Relaxed structures from a DFT study of B on S's site in Ge4SeS3 (P-1)

They can include metastable forms and reference structures, such as a clean host or a free molecule. Learned potentials proposed many of the starting structures, and made any amorphous part.

A periodic cell (BGe32S23Se8, charge -3), relaxed in r2SCAN+rVV10 with forces of up to 0.17 eV/Å left:
64
Lattice="2.3529 -11.3034 -0.0003 -11.5463 -0.0593 -0.0006 -3.515 2.8268 -10.6645" pbc="T T T"
Ge -6.842 -7.449 -9.526
Ge -2.262 -1.662 -9.474
Ge -1.027 -7.458 -9.359
Ge -10.287 -4.655 -9.406
Ge -4.495 -4.594 -9.446
Ge -8.002 -1.796 -9.438
Ge -11.54 0.986 -9.444
S -13.871 0.623 -9.177
Ge -5.57 0.989 -9.217
S -9.227 -7.889 -9.108
S -12.652 -5.056 -9.109
S -6.88 -5.034 -9.123
S -10.387 -2.237 -9.112
S -4.641 -2.147 -9.089
S -8.038 0.598 -9.101
S -3.387 -7.885 -9.046
S -9.706 -5.062 -7.051
S -3.95 -5.028 -7.052
S -10.962 0.602 -7.071
Se -6.302 -7.842 -6.993
Se -1.778 -2.049 -6.97
Se -0.557 -7.663 -6.881
Se -7.513 -2.197 -6.944
S -5.291 0.624 -6.876
Ge -7.345 -4.709 -6.754
Ge -9.619 -7.48 -6.731
Ge -3.794 -7.421 -6.693
Ge -1.584 -4.629 -6.694
Ge -10.835 -1.764 -6.738
Ge -4.997 -1.73 -6.696
Ge -8.55 0.94 -6.723
Ge -3.235 1.399 -5.371
Ge -3.957 -9.463 -4.022
Ge -1.94 -6.944 -4.015
Ge -7.673 -6.805 -3.985
Ge -11.084 -3.948 -4.001
Ge -5.316 -3.883 -3.977
Ge -8.822 -1.132 -3.98
Ge -9.944 -9.554 -3.912
Ge -3.104 -1.053 -3.882
Se -10.924 -6.438 -3.773
Se -5.149 -6.424 -3.765
S -7.527 -9.193 -3.707
B -1.908 -9.047 -3.732
S -8.713 -3.539 -3.671
S -2.96 -3.485 -3.699
Se -12.15 -0.753 -3.683
Se -6.338 -0.777 -3.747
Ge -1.418 -9.416 -1.729
S -4.64 -9.182 -1.593
S 1.088 -9.152 -1.614
S -8.054 -6.385 -1.606
S -2.315 -6.287 -1.617
S -5.776 -3.559 -1.598
S -0.026 -3.542 -1.641
S -9.223 -0.7 -1.611
S -3.511 -0.607 -1.585
Ge -7.018 -9.57 -1.352
Ge -10.467 -6.821 -1.294
Ge -4.665 -6.777 -1.26
Ge -8.164 -3.971 -1.311
Ge -2.433 -3.897 -1.349
Ge -5.848 -1.109 -1.275
Ge -11.556 -1.213 -1.125

A periodic cell (BGe32S23Se8, charge -1), relaxed in r2SCAN+rVV10 with forces of up to 0.24 eV/Å left:
64
Lattice="2.3529 -11.3034 -0.0003 -11.5463 -0.0593 -0.0006 -3.515 2.8268 -10.6645" pbc="T T T"
Ge -6.745 -7.457 -9.427
Ge -1.044 -7.388 -9.38
Ge -2.271 -1.773 -9.449
Ge -8.015 -1.746 -9.414
Ge -11.447 1.032 -9.383
Ge -4.456 -4.656 -9.34
Ge -10.317 -4.634 -9.327
Ge -5.687 1.085 -9.32
S -9.174 -7.85 -9.125
S -6.858 -5.054 -9.075
S -10.397 -2.197 -9.071
S -4.635 -2.192 -9.057
S -13.856 0.602 -9.114
S -3.411 -7.831 -8.992
S -12.705 -5.056 -8.973
S -8.042 0.672 -9.005
S -9.742 -5.042 -6.989
S -11.031 0.66 -7.021
Se -6.311 -7.804 -6.877
Se -0.514 -7.813 -6.91
S -4.008 -5.01 -6.914
Se -7.504 -2.169 -6.933
Se -1.771 -2.119 -6.943
S -5.039 0.607 -6.919
Ge -9.552 -7.448 -6.744
Ge -7.363 -4.696 -6.714
Ge -4.98 -1.85 -6.684
Ge -10.825 -1.737 -6.71
Ge -2.602 0.962 -6.729
Ge -3.832 -7.402 -6.593
Ge -1.642 -4.653 -6.573
Ge -8.564 0.988 -6.58
Ge -3.766 -9.761 -4.695
Ge -9.874 -9.561 -4.019
Ge -7.705 -6.78 -3.959
Ge -5.383 -3.845 -3.972
Ge -8.863 -1.217 -4.001
Ge -11.19 -3.973 -3.945
Ge -3.17 -0.966 -3.899
Ge -2.224 -6.909 -3.823
Se -6.36 -0.862 -3.794
Se -12.145 -0.78 -3.774
S -7.475 -9.201 -3.736
Se -11.135 -6.492 -3.733
Se -5.21 -6.382 -3.684
S -8.788 -3.607 -3.652
S -3.016 -3.379 -3.703
B -2.563 -8.959 -3.137
S -4.127 -9.058 -1.893
S 1.131 -9.168 -1.717
S -8.143 -6.399 -1.595
S -5.822 -3.542 -1.579
S -0.098 -3.452 -1.592
S -9.211 -0.701 -1.639
Ge -6.677 -9.59 -1.509
S -2.412 -6.11 -1.531
S -3.497 -0.624 -1.548
Ge -1.35 -9.47 -1.43
Ge 1.018 -6.787 -1.316
Ge -8.222 -3.979 -1.3
Ge -2.532 -3.735 -1.342
Ge -11.624 -1.083 -1.293
Ge -5.862 -1.086 -1.275
Ge -4.67 -6.766 -1.198

A periodic cell (BGe32S23Se8, charge +1), relaxed in r2SCAN+rVV10 with forces of up to 0.17 eV/Å left:
64
Lattice="2.3529 -11.3034 -0.0003 -11.5463 -0.0593 -0.0006 -3.515 2.8268 -10.6645" pbc="T T T"
Ge -6.788 -7.357 -9.506
Ge -12.549 -7.483 -9.383
Ge -4.531 -4.623 -9.366
Ge -13.744 -1.861 -9.426
Ge -7.994 -1.754 -9.421
Ge -11.35 1.029 -9.382
Ge -10.294 -4.653 -9.333
Ge -5.641 1.056 -9.269
S -9.131 -7.847 -9.101
S -6.924 -4.978 -9.055
S -10.373 -2.209 -9.08
S -4.59 -2.182 -9.056
S -13.749 0.584 -9.105
S -3.345 -7.881 -8.955
S -12.688 -5.083 -9.013
S -8.001 0.678 -8.986
Se -6.303 -7.76 -6.998
S -9.779 -5.035 -6.97
S -4.002 -5.013 -6.973
S -10.89 0.623 -7.003
Se -0.476 -7.839 -6.914
Se -7.479 -2.142 -6.94
Se -1.716 -2.142 -6.922
S -4.952 0.553 -6.847
Ge -9.536 -7.429 -6.707
Ge -7.412 -4.663 -6.667
Ge -4.944 -1.941 -6.678
Ge -10.746 -1.803 -6.72
Ge -2.51 0.96 -6.73
Ge -3.832 -7.387 -6.59
Ge -1.618 -4.681 -6.64
Ge -8.518 1.061 -6.642
Ge -3.565 -9.905 -4.703
Ge -9.861 -9.605 -4.079
Ge -7.754 -6.75 -3.953
Ge -11.228 -3.978 -3.962
Ge -5.361 -3.866 -4.001
Ge -8.929 -1.189 -4.046
Ge -3.077 -1.068 -3.979
S -7.495 -9.178 -3.753
Se -12.099 -0.807 -3.754
Se -6.391 -0.849 -3.839
Ge -2.216 -6.906 -3.715
Se -11.202 -6.522 -3.72
Se -5.248 -6.374 -3.702
S -8.819 -3.579 -3.697
S -2.971 -3.453 -3.684
B -2.675 -8.905 -3.006
S -4.2 -9.011 -1.832
S 1.086 -9.179 -1.72
S -9.205 -0.704 -1.669
S -8.183 -6.376 -1.599
S -5.845 -3.494 -1.619
S -0.071 -3.482 -1.59
S -3.494 -0.647 -1.6
Ge -6.76 -9.607 -1.509
Ge -1.244 -9.59 -1.539
S -2.439 -6.097 -1.493
Ge 0.987 -6.758 -1.28
Ge -8.249 -3.941 -1.339
Ge -2.499 -3.711 -1.319
Ge -11.597 -1.124 -1.255
Ge -5.887 -1.059 -1.306
Ge -4.725 -6.702 -1.186

A periodic cell (BGe32S23Se8, charge +1, atomic moments summing to 1.2 μB), relaxed in r2SCAN+rVV10 with forces of up to 0.20 eV/Å left:
64
Lattice="2.3529 -11.3034 -0.0003 -11.5463 -0.0593 -0.0006 -3.515 2.8268 -10.6645" pbc="T T T"
Ge -6.765 -7.411 -9.455
Ge -12.549 -7.472 -9.388
Ge -4.502 -4.618 -9.355
Ge -8.014 -1.762 -9.413
Ge -2.218 -1.787 -9.436
Ge -11.372 1.02 -9.384
Ge -10.293 -4.645 -9.324
Ge -5.647 1.055 -9.299
S -9.145 -7.857 -9.114
S -6.893 -5.013 -9.06
S -10.382 -2.205 -9.062
S -4.601 -2.171 -9.054
S -13.775 0.591 -9.11
S -3.369 -7.864 -9.021
S -12.683 -5.074 -9.001
S -8.002 0.66 -8.989
S -9.758 -5.036 -6.981
S -4.002 -5.006 -6.964
S -10.929 0.63 -7.001
Se -6.291 -7.78 -6.925
Se -0.487 -7.831 -6.912
Se -7.474 -2.153 -6.948
Se -1.731 -2.135 -6.93
S -4.979 0.583 -6.888
Ge -9.539 -7.434 -6.735
Ge -3.815 -7.39 -6.672
Ge -7.388 -4.675 -6.686
Ge -4.948 -1.897 -6.681
Ge -10.77 -1.785 -6.705
Ge -2.533 0.965 -6.733
Ge -1.627 -4.661 -6.636
Ge -8.53 1.027 -6.627
Ge -3.714 -9.854 -4.774
Ge -9.854 -9.583 -4.053
Ge -7.7 -6.767 -3.976
Ge -11.234 -3.951 -3.958
Ge -5.36 -3.858 -3.989
Ge -8.916 -1.182 -4.046
Ge -3.094 -1.026 -3.963
Se -6.381 -0.853 -3.851
S -7.471 -9.191 -3.741
Ge -2.17 -6.952 -3.653
Se -11.202 -6.504 -3.736
Se -5.192 -6.37 -3.667
S -8.83 -3.573 -3.707
S -2.979 -3.437 -3.696
Se -12.101 -0.795 -3.748
B -2.68 -9.017 -3.046
S -4.168 -9.072 -1.831
S 1.126 -9.179 -1.718
S -9.201 -0.704 -1.664
S -8.171 -6.366 -1.624
S -5.855 -3.488 -1.616
S -0.075 -3.483 -1.588
S -3.506 -0.628 -1.597
Ge -6.758 -9.604 -1.496
S -2.407 -6.114 -1.455
Ge -1.264 -9.549 -1.445
Ge -8.258 -3.937 -1.353
Ge 1.013 -6.774 -1.285
Ge -2.497 -3.705 -1.326
Ge -11.589 -1.113 -1.254
Ge -5.897 -1.053 -1.32
Ge -4.688 -6.744 -1.16

A periodic cell (BGe32S23Se8, charge +3), relaxed in r2SCAN+rVV10 with forces of up to 0.14 eV/Å left:
64
Lattice="2.3529 -11.3034 -0.0003 -11.5463 -0.0593 -0.0006 -3.515 2.8268 -10.6645" pbc="T T T"
Ge -6.997 -7.358 -9.58
Ge -5.78 0.978 -9.604
Ge -13.689 -1.905 -9.478
Ge -8.104 -1.74 -9.508
Ge -12.429 -7.441 -9.423
Ge -10.307 -4.596 -9.366
Ge -11.412 0.982 -9.42
S -3.341 -7.851 -9.151
Ge -4.77 -4.587 -9.215
S -4.595 -2.317 -9.243
S -13.82 0.52 -9.208
S -8.153 0.694 -9.196
S -9.271 -7.864 -9.122
S -7.025 -4.937 -9.076
S -10.458 -2.186 -9.102
S -12.669 -5.052 -9.022
S -5.183 0.633 -7.25
Se -6.438 -7.765 -7.09
S -4.033 -5.013 -7.079
Se -0.581 -7.873 -6.955
S -9.804 -5.032 -7.012
Se -7.572 -2.065 -6.999
S -10.964 0.64 -7.05
Se -1.754 -2.164 -6.93
Ge -2.81 0.913 -6.879
Ge -5.085 -1.717 -6.804
Ge -8.579 1.024 -6.797
Ge -9.616 -7.455 -6.715
Ge -4.001 -7.395 -6.683
Ge -1.597 -4.688 -6.668
Ge -10.769 -1.75 -6.726
Ge -7.477 -4.578 -6.604
Ge -2.921 -1.247 -4.297
Ge -11.118 -3.925 -4.09
Ge -5.337 -3.84 -4.094
Ge -8.846 -0.933 -4.065
Ge -7.838 -6.718 -4.042
Ge -10.061 -9.585 -3.876
Ge -2.19 -6.964 -3.939
Se -5.275 -6.388 -3.864
Se -6.226 -0.38 -3.854
Se -11.132 -6.506 -3.818
S -2.912 -3.593 -3.79
S -8.727 -3.397 -3.823
S -7.713 -9.12 -3.694
Se -12.042 -0.789 -3.749
Ge -3.001 -9.495 -2.955
S -8.15 -6.204 -1.7
S 0.03 -3.56 -1.692
S -5.831 -3.519 -1.75
S -9.191 -0.639 -1.668
S -2.416 -6.379 -1.627
S -3.484 -0.722 -1.63
B -1.737 -10.351 -1.506
S -4.712 -8.988 -1.458
Ge -8.237 -3.802 -1.485
Ge -7.086 -9.555 -1.36
S 1.327 -8.939 -1.36
Ge -10.497 -6.549 -1.36
Ge -2.364 -3.941 -1.426
Ge -5.964 -1.142 -1.422
Ge -4.824 -6.581 -1.327
Ge -11.536 -1.21 -1.25
Ge -0.578 -9.264 -0.171

A periodic cell (BGe32S23Se8, charge -2, atomic moments summing to 0.6 μB), relaxed in r2SCAN+rVV10 with forces of up to 0.14 eV/Å left:
64
Lattice="2.3529 -11.3034 -0.0003 -11.5463 -0.0593 -0.0006 -3.515 2.8268 -10.6645" pbc="T T T"
Ge -6.842 -7.454 -9.492
Ge -2.268 -1.663 -9.494
Ge -11.541 0.993 -9.461
Ge -10.276 -4.663 -9.387
Ge -4.504 -4.588 -9.43
Ge -7.999 -1.795 -9.425
Ge -1.033 -7.475 -9.345
S -13.878 0.629 -9.206
Ge -5.576 0.999 -9.209
S -9.228 -7.881 -9.109
S -12.643 -5.083 -9.079
S -6.888 -5.032 -9.114
S -10.385 -2.241 -9.107
S -4.645 -2.144 -9.095
S -8.027 0.609 -9.07
S -3.395 -7.885 -9.039
S -10.976 0.609 -7.08
Se -6.322 -7.821 -6.973
S -9.712 -5.071 -7.033
S -3.97 -5.015 -7.043
Se -1.784 -2.036 -6.985
Se -0.556 -7.704 -6.852
Se -7.508 -2.181 -6.935
S -5.232 0.626 -6.846
Ge -9.598 -7.491 -6.729
Ge -3.808 -7.411 -6.685
Ge -7.35 -4.698 -6.742
Ge -1.611 -4.592 -6.688
Ge -10.836 -1.76 -6.741
Ge -4.979 -1.756 -6.699
Ge -8.594 0.955 -6.709
Ge -3.277 1.415 -5.437
Ge -9.92 -9.575 -3.971
Ge -3.951 -9.524 -3.984
Ge -1.869 -6.947 -3.986
Ge -7.654 -6.815 -3.996
Ge -11.091 -3.91 -4.004
Ge -5.299 -3.897 -3.989
Ge -8.87 -1.128 -3.981
Ge -3.072 -1.08 -3.946
B -1.908 -9.054 -3.757
Se -10.946 -6.413 -3.773
Se -5.144 -6.428 -3.752
Se -6.38 -0.757 -3.755
S -7.51 -9.203 -3.701
S -8.717 -3.533 -3.682
S -2.933 -3.513 -3.705
Se -12.143 -0.761 -3.682
Ge -1.43 -9.409 -1.689
S 1.06 -9.151 -1.67
S -4.628 -9.194 -1.599
S -8.066 -6.382 -1.623
S -2.298 -6.301 -1.619
S -5.775 -3.538 -1.618
S -0.013 -3.543 -1.637
S -9.225 -0.702 -1.604
S -3.524 -0.578 -1.643
Ge -2.414 -3.897 -1.353
Ge -7.02 -9.578 -1.346
Ge -10.467 -6.822 -1.285
Ge -8.162 -3.965 -1.324
Ge -5.846 -1.097 -1.276
Ge -4.653 -6.785 -1.249
Ge -11.547 -1.219 -1.086

A periodic cell (BGe32S23Se8, atomic moments summing to 0.6 μB), relaxed in r2SCAN+rVV10 with forces of up to 0.19 eV/Å left:
64
Lattice="2.3529 -11.3034 -0.0003 -11.5463 -0.0593 -0.0006 -3.515 2.8268 -10.6645" pbc="T T T"
Ge -6.777 -7.421 -9.436
Ge -1.035 -7.408 -9.375
Ge -2.251 -1.786 -9.441
Ge -8.021 -1.747 -9.417
Ge -11.418 1.029 -9.384
Ge -10.31 -4.648 -9.325
Ge -4.504 -4.636 -9.341
Ge -5.682 1.075 -9.298
S -9.164 -7.852 -9.104
S -6.9 -5.018 -9.058
S -10.397 -2.207 -9.076
S -4.625 -2.188 -9.056
S -13.82 0.595 -9.108
S -3.393 -7.854 -8.97
S -12.702 -5.07 -8.995
S -8.04 0.683 -8.999
S -9.768 -5.04 -6.973
S -10.975 0.637 -7.014
Se -6.319 -7.782 -6.917
Se -0.508 -7.826 -6.905
S -4.014 -5.005 -6.941
Se -7.503 -2.155 -6.936
Se -1.754 -2.127 -6.936
S -5.01 0.577 -6.889
Ge -9.557 -7.441 -6.716
Ge -7.396 -4.678 -6.686
Ge -4.972 -1.895 -6.68
Ge -10.797 -1.772 -6.714
Ge -2.576 0.959 -6.73
Ge -3.839 -7.393 -6.586
Ge -1.639 -4.66 -6.612
Ge -8.559 1.014 -6.617
Ge -3.686 -9.823 -4.715
Ge -9.867 -9.575 -4.045
Ge -7.725 -6.763 -3.956
Ge -11.212 -3.969 -3.951
Ge -5.38 -3.851 -3.979
Ge -8.902 -1.2 -4.021
Ge -3.131 -1.01 -3.936
Ge -2.203 -6.904 -3.76
Se -12.128 -0.787 -3.766
Se -6.384 -0.845 -3.819
S -7.481 -9.189 -3.748
Se -11.166 -6.5 -3.72
Se -5.227 -6.37 -3.688
S -8.81 -3.59 -3.667
S -3.003 -3.411 -3.69
B -2.613 -8.933 -3.095
S -4.15 -9.036 -1.872
S 1.131 -9.173 -1.71
S -9.218 -0.696 -1.651
S -8.154 -6.382 -1.595
S -5.843 -3.506 -1.595
S -0.094 -3.462 -1.588
S -3.501 -0.625 -1.574
Ge -6.71 -9.593 -1.516
Ge -1.277 -9.516 -1.479
S -2.418 -6.104 -1.509
Ge 1.021 -6.775 -1.292
Ge -8.238 -3.956 -1.312
Ge -2.523 -3.718 -1.329
Ge -11.621 -1.098 -1.279
Ge -5.884 -1.055 -1.292
Ge -4.686 -6.743 -1.189

A periodic cell (BGe32S23Se8, charge +5), relaxed in r2SCAN+rVV10 with forces of up to 0.10 eV/Å left:
64
Lattice="2.3529 -11.3034 -0.0003 -11.5463 -0.0593 -0.0006 -3.515 2.8268 -10.6645" pbc="T T T"
Ge -1.277 -7.149 -9.872
Ge -2.274 -1.766 -9.537
Ge -8.179 -1.736 -9.519
Ge -5.87 0.87 -9.548
Ge -10.328 -4.551 -9.421
Ge -11.422 0.91 -9.388
Ge -4.681 -4.56 -9.33
S -3.552 -7.959 -9.209
S -4.669 -2.27 -9.22
S -9.212 -7.859 -9.146
Ge -7.016 -7.274 -9.141
S -12.756 -4.928 -9.079
S -10.534 -2.162 -9.101
S -13.873 0.586 -9.144
S -8.23 0.688 -9.112
S -6.974 -4.953 -9.001
Se -0.588 -7.85 -7.163
S -5.239 0.615 -7.219
S -4.027 -5.081 -7.134
S -9.884 -4.988 -7.056
Se -7.659 -2.054 -7.001
S -11.008 0.616 -6.994
Se -6.411 -7.8 -6.869
Se -1.798 -2.198 -6.869
Ge -3.921 -7.485 -6.783
Ge -1.699 -4.678 -6.794
Ge -5.174 -1.744 -6.766
Ge -2.876 0.927 -6.84
Ge -9.654 -7.39 -6.728
Ge -10.777 -1.773 -6.696
Ge -8.627 0.909 -6.706
Ge -7.597 -4.514 -6.428
Ge -1.492 -6.657 -4.938
Ge -2.881 -1.459 -4.466
Ge -11.004 -3.733 -4.077
Ge -8.908 -0.963 -4.054
Se -10.773 -6.262 -3.975
Ge -5.133 -4.104 -4.024
Ge -7.577 -6.777 -3.938
Se -6.401 -0.575 -3.92
Ge -10.167 -9.511 -3.846
S -8.651 -3.384 -3.792
Se -5.003 -6.658 -3.698
S -2.753 -3.784 -3.705
Se -12.167 -0.705 -3.735
Ge -3.51 -9.431 -3.584
S -7.806 -9.158 -3.589
S -1.953 -7.12 -1.739
S -5.704 -3.573 -1.736
S -8.01 -6.262 -1.628
S 0.076 -3.449 -1.631
S -9.305 -0.687 -1.637
S -3.754 -0.519 -1.621
S -4.591 -9.352 -1.517
Ge -6.05 -1.193 -1.456
Ge -10.375 -6.363 -1.385
Ge -2.173 -4.193 -1.351
Ge -8.058 -3.852 -1.437
Ge -7.059 -9.651 -1.297
S 0.833 -8.701 -1.258
Ge -11.657 -1.122 -1.264
Ge -4.361 -6.972 -1.157
B -0.945 -8.294 -0.653
Ge -1.667 -10.2 -0.155

A periodic cell (BGe32S23Se8, charge +4, atomic moments summing to 0.5 μB), relaxed in r2SCAN+rVV10 with forces of up to 0.15 eV/Å left:
64
Lattice="2.3529 -11.3034 -0.0003 -11.5463 -0.0593 -0.0006 -3.515 2.8268 -10.6645" pbc="T T T"
Ge -1.447 -6.948 -10.089
Ge -8.165 -1.769 -9.486
Ge -2.243 -1.775 -9.477
Ge -5.841 0.95 -9.533
Ge -10.423 -4.56 -9.384
Ge -11.47 0.983 -9.39
Ge -4.746 -4.517 -9.268
S -3.595 -7.862 -9.215
S -4.687 -2.223 -9.187
S -9.254 -7.846 -9.141
Ge -7.054 -7.272 -9.14
S -10.532 -2.154 -9.051
S -13.861 0.627 -9.147
S -8.192 0.659 -9.07
S -7.042 -4.952 -8.963
S -12.832 -4.857 -9.01
S -5.223 0.654 -7.188
Se -0.628 -7.84 -7.099
S -4.107 -4.996 -7.077
S -9.926 -4.979 -7
Se -7.636 -2.081 -6.971
Se -6.393 -7.829 -6.882
S -10.92 0.604 -6.907
Ge -3.928 -7.372 -6.771
Se -1.827 -2.14 -6.843
Ge -2.851 0.969 -6.83
Ge -9.738 -7.358 -6.668
Ge -5.144 -1.718 -6.734
Ge -1.736 -4.676 -6.632
Ge -10.814 -1.852 -6.637
Ge -8.472 0.91 -6.649
Ge -7.612 -4.549 -6.395
Ge -9.588 -9.735 -4.72
Ge -1.616 -7.137 -4.725
Ge -2.881 -1.311 -4.372
Ge -11.086 -3.898 -4.074
Ge -3.867 -9.492 -4.046
Ge -7.52 -6.791 -3.972
Ge -5.182 -3.941 -3.973
Ge -8.83 -1.092 -4.047
Se -10.835 -6.447 -3.925
Se -6.317 -0.716 -3.868
S -7.449 -9.198 -3.751
S -8.707 -3.509 -3.776
Se -12.056 -0.805 -3.804
Se -4.974 -6.45 -3.722
S -2.819 -3.629 -3.629
S -4.484 -9.328 -1.712
S -5.749 -3.567 -1.652
S -1.979 -6.93 -1.633
S -7.958 -6.358 -1.631
S 0.053 -3.447 -1.623
S -9.238 -0.732 -1.648
S -3.713 -0.573 -1.515
Ge -6.919 -9.659 -1.393
Ge -10.339 -6.401 -1.387
Ge -8.095 -3.944 -1.414
Ge -6.03 -1.19 -1.378
S 0.712 -8.68 -1.258
Ge -2.191 -4.135 -1.267
Ge -11.611 -1.091 -1.305
Ge -4.423 -6.975 -1.234
B -0.998 -8.195 -0.592
Ge -1.732 -10.138 -0.197

A periodic cell (BGe32S23Se8, charge -3), relaxed in r2SCAN+rVV10 with forces of up to 0.22 eV/Å left:
64
Lattice="2.3529 -11.3034 -0.0003 -11.5463 -0.0593 -0.0006 -3.515 2.8268 -10.6645" pbc="T T T"
Ge -12.579 -7.256 -9.487
Ge -10.51 -4.733 -9.47
Ge -8.095 -1.778 -9.456
Ge -6.932 -7.429 -9.429
Ge -11.483 1.071 -9.377
Ge -5.711 1.093 -9.393
Ge -4.496 -4.658 -9.348
Ge -13.724 -1.865 -9.348
B -12.567 -5.159 -9.201
S -3.497 -7.844 -9.097
S -6.932 -5.009 -9.128
S -10.423 -2.165 -9.11
S -4.563 -2.232 -9.09
S -13.853 0.588 -9.117
S -8.103 0.651 -9.081
S -9.282 -7.839 -9.04
Ge -1.473 -4.777 -7.178
S -9.776 -4.994 -7.054
S -3.961 -5.022 -7.057
Se -0.627 -7.808 -6.968
Se -7.511 -2.158 -6.969
S -10.971 0.649 -7.013
S -5.142 0.62 -7.048
Se -6.415 -7.78 -6.934
Se -1.721 -2.199 -6.905
Ge -3.873 -7.404 -6.759
Ge -7.414 -4.693 -6.766
Ge -10.792 -1.787 -6.762
Ge -2.756 0.992 -6.756
Ge -5.005 -1.775 -6.746
Ge -8.616 1.013 -6.721
Ge -9.734 -7.334 -6.542
Ge -1.794 -6.723 -4.075
Ge -4.123 -9.466 -3.969
Ge -11.108 -3.973 -4.045
Ge -5.299 -3.85 -3.991
Ge -3.092 -1.102 -3.97
Ge -9.983 -9.479 -3.875
Ge -8.921 -1.121 -3.945
Ge -7.762 -6.696 -3.843
Se -10.893 -6.425 -3.751
Se -5.182 -6.359 -3.775
Se -12.152 -0.745 -3.776
Se -6.402 -0.694 -3.76
S -1.752 -9.16 -3.671
S -8.727 -3.508 -3.661
S -2.938 -3.499 -3.676
S -7.604 -9.104 -3.609
S -2.281 -6.318 -1.661
S -4.633 -9.143 -1.609
S -5.799 -3.477 -1.618
S -0.013 -3.499 -1.638
S -3.527 -0.676 -1.596
S -9.3 -0.646 -1.59
S 1.139 -9.286 -1.523
S -7.952 -6.268 -1.502
Ge -1.22 -9.538 -1.299
Ge -4.661 -6.701 -1.259
Ge -8.198 -3.922 -1.292
Ge -2.356 -3.932 -1.325
Ge -5.881 -1.085 -1.271
Ge -7.021 -9.524 -1.248
Ge -0.138 -1.04 -1.223
Ge -10.057 -7.136 -0.135

A periodic cell (BGe32S23Se8, charge -1), relaxed in r2SCAN+rVV10 with forces of up to 0.18 eV/Å left:
64
Lattice="2.3529 -11.3034 -0.0003 -11.5463 -0.0593 -0.0006 -3.515 2.8268 -10.6645" pbc="T T T"
Ge -4.556 -4.589 -9.484
Ge -8.03 -1.768 -9.45
Ge -2.268 -1.732 -9.484
Ge -6.919 -7.413 -9.442
Ge -1.108 -7.219 -9.433
Ge -10.529 -4.536 -9.374
Ge -5.667 1.023 -9.39
Ge -11.505 1.098 -9.406
B -12.547 -5.157 -9.227
S -3.419 -7.869 -9.123
S -9.27 -7.815 -9.061
S -6.952 -4.991 -9.117
S -10.393 -2.188 -9.079
S -4.617 -2.195 -9.112
S -13.891 0.641 -9.129
S -8.08 0.649 -9.09
S -3.888 -5.027 -7.179
S -9.791 -4.957 -7.065
Ge -1.449 -4.771 -7.082
Se -6.356 -7.769 -6.956
Se -0.623 -7.788 -6.967
Se -1.748 -2.207 -7.036
Se -7.517 -2.136 -6.958
S -5.146 0.621 -7.024
S -10.979 0.674 -7.042
Ge -3.825 -7.39 -6.767
Ge -7.407 -4.655 -6.758
Ge -2.768 0.992 -6.751
Ge -5.004 -1.78 -6.725
Ge -10.855 -1.73 -6.69
Ge -8.605 1.017 -6.726
Ge -9.716 -7.331 -6.609
Ge -4.116 -9.48 -3.977
Ge -1.859 -6.71 -4.034
Ge -11.133 -3.964 -4.047
Ge -9.943 -9.471 -3.902
Ge -7.784 -6.757 -3.857
Ge -5.359 -3.841 -3.939
Ge -8.902 -1.137 -3.949
Ge -3.112 -1.075 -3.944
Se -10.964 -6.408 -3.76
Se -6.385 -0.711 -3.762
S -1.742 -9.138 -3.673
Se -5.245 -6.347 -3.67
S -8.743 -3.538 -3.676
S -2.985 -3.478 -3.666
Se -12.149 -0.712 -3.732
S -7.571 -9.146 -3.607
S -4.598 -9.184 -1.605
S -2.308 -6.301 -1.624
S -5.858 -3.487 -1.58
S -0.042 -3.513 -1.635
S -9.274 -0.692 -1.582
S -3.524 -0.633 -1.584
S 1.145 -9.174 -1.502
S -8.093 -6.31 -1.47
Ge -1.244 -9.495 -1.304
Ge -8.275 -3.894 -1.309
Ge -2.41 -3.899 -1.322
Ge -5.899 -1.065 -1.256
Ge -6.992 -9.577 -1.238
Ge -4.654 -6.768 -1.181
Ge -0.111 -1.094 -1.215
Ge -9.994 -7.181 -0.205

A periodic cell (BGe32S23Se8, charge -1, atomic moments summing to 1.2 μB), relaxed in r2SCAN+rVV10 with forces of up to 0.11 eV/Å left:
64
Lattice="2.3529 -11.3034 -0.0003 -11.5463 -0.0593 -0.0006 -3.515 2.8268 -10.6645" pbc="T T T"
Ge -12.634 -7.319 -9.486
Ge -8.062 -1.767 -9.45
Ge -6.908 -7.428 -9.423
Ge -10.472 -4.611 -9.439
Ge -4.574 -4.595 -9.427
Ge -2.265 -1.745 -9.407
Ge -11.469 1.064 -9.379
Ge -5.693 1.064 -9.392
B -12.539 -5.181 -9.257
S -3.46 -7.841 -9.113
S -6.941 -4.987 -9.098
S -10.416 -2.192 -9.093
S -4.627 -2.186 -9.09
S -13.866 0.596 -9.104
S -8.089 0.655 -9.085
S -9.25 -7.852 -9.033
Ge -1.581 -4.686 -7.289
S -9.801 -4.97 -7.077
S -3.949 -5.013 -7.09
Se -0.632 -7.746 -6.995
Se -7.539 -2.133 -6.952
S -10.957 0.643 -7.019
S -5.16 0.645 -7.024
Se -6.369 -7.775 -6.935
Se -1.754 -2.175 -6.93
Ge -3.84 -7.413 -6.755
Ge -7.431 -4.656 -6.73
Ge -10.802 -1.77 -6.715
Ge -5.034 -1.752 -6.707
Ge -8.588 1.008 -6.715
Ge -2.786 1.026 -6.732
Ge -9.732 -7.324 -6.579
Ge -4.128 -9.467 -3.975
Ge -1.831 -6.698 -4.008
Ge -11.119 -3.973 -4.019
Ge -5.342 -3.836 -3.951
Ge -8.906 -1.131 -3.95
Ge -9.953 -9.495 -3.906
Ge -7.768 -6.743 -3.87
Ge -3.108 -1.085 -3.947
Se -12.15 -0.74 -3.751
Se -6.389 -0.696 -3.761
S -1.753 -9.124 -3.684
Se -10.924 -6.423 -3.745
Se -5.221 -6.345 -3.712
S -8.74 -3.531 -3.671
S -2.973 -3.481 -3.655
S -7.577 -9.141 -3.632
S -4.617 -9.163 -1.607
S -2.298 -6.309 -1.617
S -5.837 -3.476 -1.589
S -0.018 -3.513 -1.621
S -9.278 -0.686 -1.585
S -3.528 -0.636 -1.589
S 1.148 -9.212 -1.526
S -8.027 -6.311 -1.486
Ge -7.004 -9.573 -1.274
Ge -1.241 -9.503 -1.311
Ge -8.237 -3.903 -1.301
Ge -2.385 -3.904 -1.312
Ge -5.895 -1.06 -1.262
Ge -4.667 -6.739 -1.214
Ge -0.115 -1.073 -1.224
Ge -9.999 -7.152 -0.268
